Computed values

When ordered Ga₀.₈₇₅Al₀.₁₂₅Bi (P4̄m2) is calculated with PET-OMat-S (machine-learned potential), the atomic volume is 33.9 Å³ per atom.
We ran PBEsol on the manganese titanium zirconium oxide MnTi₂ZrO₆ (R3) (remark: doubtful) and found that its atomic volume is 11.0 Å³ per atom.